Calculations on the (10$\bar{1}$0) surface of RuIr (P$\bar{3}$m1, trigonal) (7.0 Å film) with r2SCAN+rVV10 (remark: doubtful: it includes the strain energy of another functional's geometry) yield a surface energy of 3.3 J/m².
With MACE-MPA-0 (machine-learned potential), we obtain for the (0001) surface of PdCu3 (P63/mmc) (8.4 Å film) a surface energy of 1.3 J/m².
Calculations on the (11$\bar{2}$0) surface of V$_3$Mo$_2$ (R$\bar{3}$m, rhombohedral) (8.5 Å film) with DFT-HSE06 (remark: doubtful: it includes the strain energy of another functional's geometry) yield a surface energy of 3.0 J/m².
Calculations on the (100) surface of SrRuIrGa$_2$ (I$\bar{4}$m2, tetragonal) (6.4 Å film) with MS1 (remark: doubtful: it includes the strain energy of another functional's geometry) yield a surface energy of 1.6 J/m².
With r2SCAN+rVV10+SOC, we obtain for the (110) surface of Fr$_2$PdH$_6$ (Fm$\bar{3}$m, cubic) (6.4 Å film) (remark: doubtful: it includes the strain energy of another functional's geometry) a surface energy of 0.2 J/m².
Calculations on the (001) surface of ScSbO$_4$ (P2$_1$/c, monoclinic) (10.5 Å film) with SCAN+rVV10 (remark: doubtful: it includes the strain energy of another functional's geometry) yield a surface energy of 1.7 J/m².
Calculations on the (11$\bar{2}$0) surface of YScO$_2$ (R$\bar{3}$m, rhombohedral) (10.6 Å film) with MACE-MPA-0 (machine-learned potential) yield a surface energy of 0.8 J/m².
Calculations on the (100) surface of Ni$_3$Si (I4/mmm, tetragonal) (5.2 Å film) with DFT-HSE06 (remark: doubtful: it includes the strain energy of another functional's geometry) yield a surface energy of 2.2 J/m².
Calculations on the (110) surface of RhZnSn (F-43m) (6.4 Å film) with HISS (remark: doubtful: it includes the strain energy of another functional's geometry) yield a surface energy of 1.2 J/m².
With BEEF-vdW, we obtain for the (110) surface of Fr3Bi (Fm-3m) (6.6 Å film) (remark: doubtful: it includes the strain energy of another functional's geometry) a surface energy of 0.1 J/m².
With r2SCAN+D3(BJ)-ATM, we obtain for the (100) surface of TiSiO4 (P-421m) (4.4 Å film) a surface energy of 1.0 J/m².
Calculations on the (0001) surface of Co3Zn2Ge2 (R-3m) (6.4 Å film) with MACE-MPA-0 (machine-learned potential) yield a surface energy of 1.4 J/m².
Calculations on the (010) surface of RhPd$_5$ (Cmmm, orthorhombic) (5.8 Å film) with DFT-HSE06 (remark: doubtful: it includes the strain energy of another functional's geometry) yield a surface energy of 1.4 J/m².
Calculations on the (001) surface of Ta$_6$WC$_7$ (C2/m, monoclinic) (13.9 Å film) with DFT-r2SCAN yield a surface energy of 2.4 J/m².
Calculations on the (110) surface of Ti$_3$Mo (Imma, orthorhombic) (4.5 Å film) with PET-OMAD-S (machine-learned potential) yield a surface energy of 1.9 J/m².
Calculations on the (110) surface of Co$_3$Al (Fm$\bar{3}$m, cubic) (5.9 Å film) with MACE-MPA-0 (machine-learned potential) yield a surface energy of 2.0 J/m².
Calculations on the (100) surface of LaSc2Ga2 (I4/mmm) (4.4 Å film) with PET-OMAD-S (machine-learned potential) yield a surface energy of 1.0 J/m².
Calculations on the (110) surface of BaAg2Sb2 (P4/nmm) (7.2 Å film) with r2SCAN+SOC yield a surface energy of 0.6 J/m².
With MACE-MPA-0 (machine-learned potential), we obtain for the (11$\bar{2}$0) surface of CsCdTlCl$_6$ (P312, trigonal) (6.8 Å film) a surface energy of 0.1 J/m².
Calculations on the (110) surface of Ta$_4$NbW (P4/mmm, tetragonal) (9.2 Å film) with DFT-r2SCAN yield a surface energy of 2.6 J/m².
Calculations on the (100) surface of MgNb$_2$S$_4$ (Pnnm, orthorhombic) (5.7 Å film) with MACE-MPA-0 (machine-learned potential) yield a surface energy of 1.1 J/m².
With DFT-HSE06, we obtain for the (010) surface of V$_2$CuGa (P2$_1$/m, monoclinic) (9.4 Å film) (remark: doubtful: it includes the strain energy of another functional's geometry) a surface energy of 2.1 J/m².
Calculations on the (0001) surface of IrCu2 (P-3m1) (6.3 Å film) with DFT-r2SCAN yield a surface energy of 1.9 J/m².
Calculations on the (101) surface of Mg$_3$Zr$_4$ (I4/mmm, tetragonal) (9.1 Å film) with PET-MAD-S 1.6 (machine-learned potential) yield a surface energy of 1.5 J/m².